BEEF-vdW predicts that the (101) face of tetragonal Ca-Co-Sn compound CaCo₂Sn₂ (I4/mmm) (thickness t = 7.8 Å) has a density of states within about 0.2 eV of the Fermi level of 0.725 states/eV per atom.
HSE06 predicts that tetragonal calcium indium telluride CaIn₂Te₄ (I422) has a calculated band gap of 1.44 eV.
r2SCAN predicts that a Sn-for-Sb substitution (Sn_Sb) in tetragonal ScSbO₄ (I4₁md) (1-in-4 replacement) has a calculated widest gap near the Fermi level of 2.003 eV and a calculated gap between filled and empty levels of 0.000 eV.
PBEsol+D3 gives the (11-20) face of trigonal strontium indium aluminum germanide SrInAlGe₂ (P3m1) (thickness t = 8.7 Å) (remark: doubtful: it includes the strain energy of another functional's geometry) a surface energy of 0.86 J/m².
HSE06 gives a Cd-for-Au substitution (Cd_Au) in triclinic AuSb₂S₂ (P-1) (1-in-6 replacement) (remark: doubtful: it includes the strain energy of another functional's geometry) a substitution energy of 0.24 eV.
r2SCAN+D3(BJ) gives an Al-for-In substitution (Al_In) in A15 Nb₃In (1-in-8 replacement) a density of states within about 0.4 eV of the Fermi level of 1.209 states/eV per atom.
r2SCAN+rVV10+SOC gives a Hg-for-Al substitution (Hg_Al) (5-fold site) in monoclinic Ti-Co-Cu-Al compound Ti₂CoCu₃Al₂ (Pm) (1-in-8 replacement) a density of states within about 0.4 eV of the Fermi level of 0.642 states/eV per atom.
PBEsol gives an In-for-Sn substitution (In_Sn) (site 2 of 3) in trigonal Pb₃Sn₃SSe₅ (P3m1) (1-in-12 replacement) (remark: doubtful) a substitution energy of 0.30 eV.
r2SCAN+rVV10 predicts that the (001) face of orthorhombic Sr-Bi compound Sr₂Bi₃ (Pnna) (thickness t = 9.9 Å) has a density of states within about 0.2 eV of the Fermi level of 0.440 states/eV per atom.
PBEsol gives a Pt-for-Ti substitution (Pt_Ti) in MoSi2-type Ti₂Pd (I4/mmm) (1-in-18 replacement) a density of states within about 0.4 eV of the Fermi level of 0.882 states/eV per atom.
HSE06 predicts that a neutral V vacancy in Mg2VO3 (Immm) (48-atom cell, from the pure elements) (remark: doubtful: it includes the strain energy of another functional's geometry) has a formation energy of 2.85 eV.
HISS gives the (010) face of orthorhombic Ca-Mg-Rh compound CaMg₂Rh (Pnma) (thickness t = 7.8 Å) (remark: doubtful: it includes the strain energy of another functional's geometry) a surface energy of 0.82 J/m².